First-principles data

We ran HSE06 on Mg2Al2Se5 in P-3m1 (carriers: holes) (remark: or more) and found that its HSE06 hole effective mass along the heaviest direction is 50 mₑ.

When BaAgTeF in P4/nmm is calculated with HSE06 (remark: or more), the HSE06 hole effective mass along the heaviest direction is 50 mₑ.

We ran HSE06 on Ag3ZnF6 in P21/c (remark: or more, without spin-orbit coupling) and found that its HSE06 hole effective mass along the heaviest direction is 50 mₑ.

We ran HSE06 on Cd5TeS4 in I-4m2 (remark: or more) and found that its HSE06 hole effective mass along the heaviest direction is 50 mₑ.

We ran HSE06 on AgZnInSe3 in Cm (remark: or more) and found that its HSE06 hole effective mass along the heaviest direction is 50 mₑ.